{"formula": "SiSbAsO7", "sg": "P6_3", "xc": "r2SCAN+D4", "hole effective mass mh* harmonically averaged over directions [m_e]": 3.021}
{"formula": "PbSnBr4", "sg": "P4/nmm", "xc": "rVV10", "hole effective mass mh* harmonically averaged over directions [m_e]": 1.051}
{"formula": "ordered ZrS1.5Se0.5", "sg": "P3m1", "xc": "LDA", "hole effective mass mh* harmonically averaged over directions [m_e]": 0.286}
{"formula": "ordered Cd0.2Mg0.8O", "sg": "I-4m2", "case": "biaxially strained by +1.6% in the (001) plane", "xc": "r²SCAN", "remark": "doubtful", "hole effective mass mh* harmonically averaged over directions [m_e]": 1.660}
{"formula": "W2Mo2S7Se", "sg": "P3m1", "case": "-1.5% biaxial strain in the (0001) plane", "xc": "GFN1-xTB (tight binding)", "hole effective mass mh* harmonically averaged over directions [m_e]": 0.877, "E_strained − E_unstrained [meV atom⁻¹]": 5.248, "average in-plane stress (tensile positive) [GPa]": -3.296}
{"formula": "Mg2In2O5", "sg": "P6_3/mmc", "xc": "GGA-PBE", "remark": "doubtful", "hole effective mass mh* harmonically averaged over directions [m_e]": 3.618}
{"formula": "ordered Ba0.5Ca0.5ZrO3", "sg": "Cmmm", "xc": "GGA-PBEsol", "hole effective mass mh* harmonically averaged over directions [m_e]": 1.221}
{"formula": "YScAlN3", "sg": "Cm", "case": "+3% strain along [010], no Poisson relaxation", "xc": "LDA", "hole effective mass mh* harmonically averaged over directions [m_e]": 0.419}